Simulation summary

In the lab, ZnSiN2 (Pna21) shows a refractive index of 2.205 (film, at 676.4 nm, along c, TE max guided mode, assumed to be n_z).
Q: What does DFT (PBEsol) give for zinc silicon nitride (#166)?
A: The lowest optical phonon at the zone centre (negative if imaginary) is 94.47 cm⁻¹, the mean electronic relative permittivity is 6.739, the mean lattice thermal conductivity at 300 K is 12.55 W/(m K), the lattice thermal conductivity across the c axis at 300 K is 16.15 W/(m K), the mean lattice thermal conductivity at 300 K with a single isotope of each element is 12.82 W/(m K) and the long-wavelength refractive index (mean over directions) is 2.596.

Q: What does r²SCAN+D3(BJ) give for In₃GaSe₂S₂ (#8) (at 6 GPa)?
A: The lowest optical phonon at the zone centre (negative if imaginary) is 49.44 cm⁻¹.

Q: What does MACE-MPA-0 (machine-learned potential) give for MnCoRhSn (#47)?
A: The lowest optical phonon at the zone centre (negative if imaginary) is 118.9 cm⁻¹.

Q: What does rVV10 give for TaMo₃S₄Se₄ (#156)?
A: The lowest optical phonon at the zone centre (negative if imaginary) is 15.71 cm⁻¹.